Calculated properties

ScAg2Zn(110) surface [Cmcm, #63], 10.2 Å thick film by PBEsol => work function 3.75 eV
Al3P2Sb(100) surface [Imm2, #44], 12.1 Å thick film by optB86b-vdW (remark: doubtful: it includes the strain energy of another functional's geometry) => surface energy σ 0.88 J/m^2